Crystal, Case, Theory, Remark, "Core-level Hf 4f7/2 binding energy (from the vacuum level of the adsorbate-free surface, calibrated to one measured line) [eV]"
"hydroxylated monoclinic HfO2(-111), with 2.3 terminal OH and 2.3 bridging OH per nm²", "surface Hf atom (bonded to 6 O, and to O of the adsorbate; 1.8 Å below the adsorbate-free surface's top heavy atom) beside intact adsorbed CO2, coverage 0.76 per nm²", r²SCAN ΔSCF on r²SCAN+rVV10 geometries, "its lab check passed, but had no case like this; its calibration, in a metal, may not carry over; at best metastable, as a reacted form is lower; less sure for a transition metal in a compound", 21.54
"SiO2 (amorphous, 4.1 surface OH per nm²)", "Hf atom (in C11H24HfN3; bonded to 3 N and 5 C, and to O of the surface) of reacted HfCp(NMe2)3 (turned into C11H24HfN3 (with H from the slab, on O)), surface coverage 0.69 nm⁻²", r²SCAN ΔSCF on r²SCAN+rVV10 geometries, "its lab check passed, but had no case like this; one small patch, and a learned potential made the glass; the surface is metastable, as it has a lower form; its calibration, in a metal, may not carry over; other products may be lower; less sure for a transition metal in a compound", 21.19